Simulation summary

Q: What does r²SCAN give for RuRh4Ga5 (space group P4/mmm)?
A: The plasma frequency is 4.33 eV, the rms Fermi velocity ⟨v_F²⟩^(1/2) is 6.33 ×10⁵ m/s, the ρλ is 19.6 ×10⁻¹⁶ Ω m², the ħω_p,min is 3.97 eV, the maximum plasma energy ħω_p is 4.51 eV and the electrical resistivity times electron mean free path (ρ·λ) for transport along the best axis is 18.0 ×10⁻¹⁶ Ω m².

Q: What does r²SCAN give for InZrS2 (space group P-3m1)?
A: The plasma frequency is 4.01 eV, the rms Fermi velocity ⟨v_F²⟩^(1/2) is 5.88 ×10⁵ m/s, the ρλ is 18.9 ×10⁻¹⁶ Ω m², the ħω_p,min is 2.50 eV, the maximum plasma energy ħω_p is 4.59 eV and the electrical resistivity times electron mean free path (ρ·λ) for transport along the best axis is 14.7 ×10⁻¹⁶ Ω m².

Q: What does r²SCAN give for Mg2AgAu4Zn (space group P4/mmm)?
A: The plasma frequency is 7.87 eV, the rms Fermi velocity ⟨v_F²⟩^(1/2) is 12.7 ×10⁵ m/s, the ρλ is 10.4 ×10⁻¹⁶ Ω m², the ħω_p,min is 7.41 eV, the maximum plasma energy ħω_p is 8.09 eV and the electrical resistivity times electron mean free path (ρ·λ) for transport along the best axis is 9.72 ×10⁻¹⁶ Ω m².

Q: What does r²SCAN give for CoAu2Sn4 (space group C2/m)?
A: The plasma frequency is 5.12 eV, the rms Fermi velocity ⟨v_F²⟩^(1/2) is 7.23 ×10⁵ m/s, the ρλ is 15.2 ×10⁻¹⁶ Ω m², the ħω_p,min is 4.11 eV, the maximum plasma energy ħω_p is 6.34 eV and the electrical resistivity times electron mean free path (ρ·λ) for transport along the best axis is 10.4 ×10⁻¹⁶ Ω m².